ZrGe (Cmcm) | r2SCAN | bulk resistivity times mean free path along the axis where the product is largest: 27.5 ×10⁻¹⁶ Ω m²